- rhombohedral In4 Mn5 Ni10 Sb1 (R-3m, #166): GGA-PBE V/N 14 Å3/atom
- orthorhombic Ta1 Ti1 (Cmmm, #65), +3% biaxial strain in the (001) plane, other dimensions held: GGA-PBEsol (remark: without LO-TO splitting) ω_max(Γ) 173 1/cm